Simulation summary

* RhPdSi (F-43m), wavelength: 633, thickness: 10: DFT (PBEsol) minimum plasma energy over polarizations 6.34 eV, optical reflectance for 633 nm light 58 %, −Re(ε)/Im(ε) at a wavelength of 633 nm 0.22, color coordinate L* 81, CIELAB a* -4, yellowness (b*) 13
* Li2CuAlAs2 (Ibam): DFT (r2SCAN) high-frequency dielectric constant ε∞ (r2SCAN) 9.88
* PbNb2CF2 (P-3m1): DFT (PBEsol) volumetric mass density 7.63 g/cm³, D(EF) 0.32 per eV per atom
* BaFe2Se4 (I4/m): DFT (r2SCAN) me* 2.35 mₑ